Simulation summary

| formula | method | minimum distance across the interface d_min [Å] | interface dipole [eV] |
|---|---|---|---|
| P63/mcm Zr5Si3(10-11) on R-3m RbHoSe2(10-14) | r2SCAN+rVV10 | 2.67 | 0.72 |
| L21 Co2MnAl(111) on an orthorhombic SrGa2Te4(010) substrate | r2SCAN+rVV10 | 2.50 | 1.02 |